Simulation summary

DFT (PBEsol) run on layered hexagonal AlN [P63/mmc] finished: unit cell dimension a = 3.302 Å, lattice parameter c = 4.140 Å, ρ = 3.483 g/cm^3, average nearest-neighbor distance = 1.906 Å; vs experiment: AlN (P63mc): density = 3.3 g/cm³ (ceramic, 99% purity)
DFT-LDA run on InGaAlP3 [P3m1] (remark: doubtful: it includes the strain energy of another functional's geometry) finished: heat of formation = -0.38 eV/atom
LAK run on Ga4NAs3 [R3m] finished: DOS near E_F (about ±0.2 eV) = 0.064 states/eV per atom
DFT-LDA run on YNbO4 [P-4m2] finished: hole effective mass (harmonic mean over directions) = 1.388 mₑ
DFT (PBEsol) run on Pt3PdGe2Si2 [Pm], +2% biaxial strain in the (001) plane finished: unit cell dimension a = 5.813 Å, b lattice parameter = 3.667 Å, lattice parameter c = 5.896 Å, ρ = 11.80 g/cm^3, average nearest-neighbor distance = 2.462 Å, shortest Ge–neighbor distance in the first coordination shell = 2.495 Å
DFT (PBEsol) run on TiO2(B), +1.6% biaxial strain in the (001) plane (remark: doubtful) finished: hole effective mass (harmonic mean over directions) = 3.957 mₑ; vs experiment: unstrained TiO2 (anatase, I41/amd): hole mass = 0.8 m_e (298 K)
DFT (PBE) run on alpha-quartz SiO2 [P3121] finished: unit cell dimension a = 5.023 Å, lattice parameter c = 5.511 Å, ρ = 2.486 g/cm^3, average nearest-neighbor distance = 1.625 Å; vs experiment: a = 4.913, c = 5.405 Å (quartz, 298 K), density = 2.66 g/cm³ (quartz (low), X-ray density)
DFT-LDA run on NiPS3 [C2/m], +6.75% shear strain between [100] and [010] finished: net magnetic moment μ = 0.00 Bohr magnetons per atom
MACE-MPA-0 (machine-learned potential) run on BaPbZr2O6 [P4mm] finished: min. optical phonon freq. at Γ (imag. as negative) = -83.17 1/cm
DFT (PBEsol) run on ZrLi [Pm-3m] finished: K_0 = 61 GPa
DFT (PBEsol) run on Ag3In2Sn [P4/mmm], +1.5% uniaxial strain along [100] finished: DOS near E_F (about ±0.2 eV) = 0.375 states/eV per atom, uniaxial stress (tension positive) = 0.685 GPa
DFT (PBEsol) run on Sc3Al2N5 [R-3m], +2.4% biaxial strain in the (0001) plane finished: calculated direct band gap = 1.643 eV
r2SCAN meta-GGA run on Ag3CuNi2Sn2 [P-4m2], +1.6% biaxial strain in the (001) plane finished: DOS near E_F (about ±0.2 eV) = 0.401 states/eV per atom
DFT (PBE) run on La2RuAlO6 [I4/m], +1% biaxial strain in the (001) plane finished: DOS near E_F (about ±0.2 eV) = 0.416 states/eV per atom, DOS spin polarization near E_F = -89.80 %, maximum local spin moment = 0.685 Bohr magnetons
DFT-LDA run on MnRuPtPd [Pmmm] (remark: not the ground state) finished: heat of formation = 0.04 eV/atom
r2SCAN meta-GGA run on TiMo3CN3 [P3m1], +1.12% shear strain between [1-100] and [0001] finished: DOS near E_F (about ±0.2 eV) = 0.309 states/eV per atom, energy difference ΔE with respect to the unstrained lattice = 0.923 meV/atom, shear component of the stress tensor = 2.624 GPa